Simulation summary

| Formula | Symmetry | System | Method | Remark | Result |
|---|---|---|---|---|---|
| TiB | Pnma | -1.2% biaxial strain in the (010) plane | mBEEF | - | DOS near EF (about ±0.2 eV) 0.458 states/eV per atom |
| LaMnSbO₆ | P312, #149 | - | rVV10+U | - | net spin moment 0.3 μB/atom |
| Fe₄PtPd₂Ni₃ | P4mm, #99 | - | DFT-r2SCAN | - | polycrystalline shear wave velocity 2.543 km/s; Debye temperature (elastic) 365.1 K |
| Mg₂Al | Cmcm, #63 | - | SevenNet-l3i5 (machine-learned potential) | - | bulk modulus K 45 GPa |
| Sr₂FePbO₆ | I4/m, #87 | - | DFT (LDA) | not the ground state | DOS near EF (about ±0.2 eV) 0.439 states/eV per atom; spin polarization near the Fermi level -64.07 %; maximum local spin moment 2.387 Bohr magnetons |
| KCu₄S₃ | P4/mmm, #123 | under biaxial strain of -2% in the (001) plane | optB88-vdW | - | DOS near EF (about ±0.2 eV) 0.442 states/eV per atom |
| Zr₁₀NbW | P1̄, #2 | - | PET-OMat-S (machine-learned potential) | - | cell volume per atom 22 Å³/atom |
| Pb₂Se₃ | R3̄c, #167 | under biaxial strain of -1% in the (0001) plane | rev-vdW-DF2 | - | DOS near EF (about ±0.2 eV) 0.944 states/eV per atom; E(ε) − E(0) 0.908 meV per atom; mean in-plane normal stress in the tension-positive convention -0.402 GPa |